Calculated properties

PBEsol run on Cu2ZnCl4 (P-42m, no. 111) finished: elastic stiffness c33 = 39.85 GPa, elastic stiffness c44 = 18.83 GPa, Γ-point frequency of the computational cell's topmost phonon branch = 283.2 cm⁻¹, Voigt-Reuss-Hill Poisson ratio ν_VRH = 0.328, speed of sound (longitudinal, polycrystalline) = 3.440 km/s, aggregate shear-wave velocity V_S = 1.739 km/s
PBEsol run on K6O2S (P-31m, no. 162) finished: elastic stiffness c33 = 21.07 GPa, elastic stiffness c44 = 10.39 GPa, Voigt-Reuss-Hill Poisson ratio ν_VRH = 0.312, speed of sound (longitudinal, polycrystalline) = 3.897 km/s, aggregate shear-wave velocity V_S = 2.037 km/s, θ_D from the mean sound velocity = 218.5 K
PBEsol run on Mg2ZnBi2 (P3m1) finished: elastic stiffness c33 = 68.60 GPa, elastic stiffness c44 = 14.18 GPa, Voigt-Reuss-Hill Poisson ratio ν_VRH = 0.343, speed of sound (longitudinal, polycrystalline) = 3.034 km/s, aggregate shear-wave velocity V_S = 1.484 km/s, θ_D from the mean sound velocity = 167.3 K
PBEsol run on CaB2C2 (I4/mcm) finished: elastic stiffness c33 = 141.4 GPa, elastic stiffness c44 = 59.28 GPa, Voigt-Reuss-Hill Poisson ratio ν_VRH = 0.212, speed of sound (longitudinal, polycrystalline) = 9.998 km/s, aggregate shear-wave velocity V_S = 6.043 km/s, θ_D from the mean sound velocity = 911.7 K
PBE0 run on RbMgZnBO3Br2 (R3, no. 146) finished: elastic stiffness c33 = 31.69 GPa, elastic stiffness c44 = 6.66 GPa, Voigt-Reuss-Hill Poisson ratio ν_VRH = 0.319, speed of sound (longitudinal, polycrystalline) = 4.118 km/s, aggregate shear-wave velocity V_S = 2.123 km/s, θ_D from the mean sound velocity = 245.0 K
HSE06+D3(BJ) run on Zr3S4Te2 (P3m1, no. 156) finished: elastic stiffness c33 = 58.83 GPa, elastic stiffness c44 = 17.30 GPa, Voigt-Reuss-Hill Poisson ratio ν_VRH = 0.217
PBEsol run on Tl3BiS4 (I4/mmm, no. 139) finished: elastic stiffness c33 = 71.39 GPa, elastic stiffness c44 = 12.64 GPa, Voigt-Reuss-Hill Poisson ratio ν_VRH = 0.356, speed of sound (longitudinal, polycrystalline) = 3.089 km/s, aggregate shear-wave velocity V_S = 1.460 km/s, θ_D from the mean sound velocity = 168.5 K
PBEsol run on ZnSiSb2 (I-42d) finished: elastic stiffness c33 = 85.30 GPa, elastic stiffness c44 = 41.51 GPa, Γ-point frequency of the computational cell's topmost phonon branch = 337.3 cm⁻¹, Voigt-Reuss-Hill Poisson ratio ν_VRH = 0.262, speed of sound (longitudinal, polycrystalline) = 4.387 km/s, aggregate shear-wave velocity V_S = 2.492 km/s
PBEsol run on ZrRhPt (P6_3/mmc, no. 194) finished: elastic stiffness c33 = 380.9 GPa, elastic stiffness c44 = 29.13 GPa, isotropically averaged Drude plasma energy = 3.772 eV, Drude plasma frequency for light polarized in the basal plane = 3.566 eV, c-axis Drude plasma frequency = 4.154 eV, ρ_0λ averaged over transport directions = 14.49 10⁻¹⁶ Ω m²
HSE06 run on In3PSb2 (P3m1, no. 156) finished: elastic stiffness c33 = 98.16 GPa, elastic stiffness c44 = 22.94 GPa, Voigt-Reuss-Hill Poisson ratio ν_VRH = 0.279, theoretical Vickers hardness (H_v, empirical model) = 3.901 GPa, speed of sound (longitudinal, polycrystalline) = 3.956 km/s, aggregate shear-wave velocity V_S = 2.191 km/s
PBEsol run on Sr2SiN2F2 (P-3m1, no. 164) finished: elastic stiffness c33 = 137.3 GPa, elastic stiffness c44 = 3.75 GPa, Voigt-Reuss-Hill Poisson ratio ν_VRH = 0.406
PBEsol run on TaWSi2As2 (P4mm, no. 99) finished: elastic stiffness c33 = 364.1 GPa, elastic stiffness c44 = 122.0 GPa, isotropically averaged Drude plasma energy = 3.427 eV, Drude plasma frequency for light polarized in the basal plane = 3.618 eV, c-axis Drude plasma frequency = 3.009 eV, ρ_0λ averaged over transport directions = 21.35 10⁻¹⁶ Ω m²
PBEsol run on TaNbCu2Si4 (P4mm, no. 99) finished: elastic stiffness c33 = 274.1 GPa, elastic stiffness c44 = 128.1 GPa, Voigt-Reuss-Hill Poisson ratio ν_VRH = 0.242, speed of sound (longitudinal, polycrystalline) = 6.542 km/s, aggregate shear-wave velocity V_S = 3.818 km/s, θ_D from the mean sound velocity = 526.4 K
HSE12s run on LaAgMgAl4 (P4/mmm, no. 123) finished: elastic stiffness c33 = 147.3 GPa, elastic stiffness c44 = 40.07 GPa, Voigt-Reuss-Hill Poisson ratio ν_VRH = 0.223, speed of sound (longitudinal, polycrystalline) = 5.393 km/s, aggregate shear-wave velocity V_S = 3.221 km/s, θ_D from the mean sound velocity = 382.2 K
PBEsol run on Mg3LaAl8 (P3m1, no. 156) finished: elastic stiffness c33 = 123.8 GPa, elastic stiffness c44 = 33.55 GPa, Voigt-Reuss-Hill Poisson ratio ν_VRH = 0.279, speed of sound (longitudinal, polycrystalline) = 6.029 km/s, aggregate shear-wave velocity V_S = 3.337 km/s, θ_D from the mean sound velocity = 411.6 K
PBEsol run on BaNiBr6 (R-3m, no. 166) finished: elastic stiffness c33 = 61.68 GPa, elastic stiffness c44 = 16.31 GPa, Voigt-Reuss-Hill Poisson ratio ν_VRH = 0.295, speed of sound (longitudinal, polycrystalline) = 2.789 km/s, aggregate shear-wave velocity V_S = 1.503 km/s, θ_D from the mean sound velocity = 165.6 K